Simulation summary

Q: What does CCSD(T)//ωB97X-D3(BJ) give for the gas-phase dissociative electron attachment e⁻ + GeMe3I → GeMe3⁻ + I (remark: not checked against measurements)?
A: The 0 K thermochemical threshold energy is 1.90 eV.

Q: What does r²SCAN give for a freestanding (001) thin film (t = 0.63 nm) of iridium monosilicide (space group #62) (slab of 8 atomic layers cleaved to leave Si 0.89 Å above the underlying Ir plane on each face)?
A: The relaxed interlayer spacing d_1,2 (layers numbered from the top) is 0.874 angstrom, the relaxed interlayer spacing d_2,3 (layers numbered from the top) is 0.301 angstrom and the relaxed interlayer spacing d_3,4 (layers numbered from the top) is 1.083 angstrom.

Q: What does harmonic transition-state theory on RPBE//rev-vdW-DF2 give for the reaction C2H4* → 2 CH2* on Al/Ni-terminated NiAl(110)?
A: The log10 of the reverse rate constant in s⁻¹ at 300 °C, per site at unit coverages is 11.0 and the log10 of the reactive sticking probability at 300 °C is -17.2.

Task: estimate the rev-vdW-DF2//r2SCAN+rVV10 result for the reaction N-H* + Mo(C6H6)2 → N-Mo(C6H6)(C6H6·H)* on a-Si3N4 with 4.3 NH2/nm² and 4.3 NH/nm² (1.16 nm² of surface per supercell) (remark: r2SCAN+rVV10 missed its lab check on barriers; a lower path may exist; an approximate top, which may be no true saddle; its edge-sharing tetrahedra may be unusually reactive; one patch of a glass that a learned potential made; the slab has a lower form).
Answer: transition-state energy relative to the adsorbed state 1.81 eV

Task: estimate the ωB97X-D3(BJ) result for the gas-phase protolysis MoO2Br2 + (CH3)2NNH2 → MoO2(CH3N(CH3)NH)Br + HBr.
Answer: Mo–Br interatomic distance for the bond that reacts in the first reactant 2.38 angstrom, Mayer bond order (MBO) of the reactive Mo–Br bond in the first reactant 1.03, Hirshfeld atomic charge on molybdenum in reactant 1 0.83 e, length of the hydrogen–nitrogen bond that reacts in the second reactant 1.01 angstrom and Mayer bond order of the reacting H-N bond in the second reactant 0.99

Task: estimate the transition-state theory on rev-vdW-DF2//r2SCAN+rVV10 result for the reaction HfCp2Me2 → Hf(C5H5)2Me* + Me* (HfCp2Me2 = bis(cyclopentadienyl)dimethylhafnium) on a-Al2O3 with an OH site density of 7.2 sites/nm² (1.11 nm² slab cell, gas phase at 10 Pa) (remark: this method missed its lab check on sticking probabilities; includes a surface proton's move; one patch of a glass that a learned potential made; other bonds change too; the slab has a lower form; with estimated vibrations).
Answer: log10 of the forward rate constant from the adsorbed state (s⁻¹) at 250 °C 1.9

Task: estimate the ωB97M-V/SMD//B3LYP-D4 result for the aqueous cleavage of the Si-N bond of Si(OSi(OH)3)(OH)2-NHSiH3 (a cluster model of nitride with silica on it) by acid hydrolysis with H3O⁺ (explicit solvation by 3 further H2O, 1 mol dm⁻³ etchant, by an associative mechanism) (remark: this method missed its lab check; ωB97M-V's Si-N barriers are far below those from measured etch rates).
Answer: largest free energy barrier at 25 °C measured from the reactants or any preceding minimum 42.1 kJ/mol, base-10 logarithm of the per-bond Eyring rate in s⁻¹ at 25 °C and an etchant concentration of 1 mol L⁻¹ 5.4 and decimal logarithm of the second-order Eyring rate coefficient per bond in dm³ mol⁻¹ s⁻¹ at 25 °C and infinite dilution 5.4

Task: estimate the rev-vdW-DF2 result for an ordered monolayer of the alcohol C8H18O (R-OH → RO* + ½ H2, R = octyl) on clean Ru(0001) (1-molecule cell, 3.97 molecules/nm²) (remark: not checked against measurements).
Answer: energy of reaction per attached molecule starting from the unfunctionalised substrate and the gas (negative if downhill) -1.30 eV, ΔE_rxn per unit area (vs uncoated surface + gas, negative if exothermic) -5.2 eV/nm² and work function of the bare surface 5.34 eV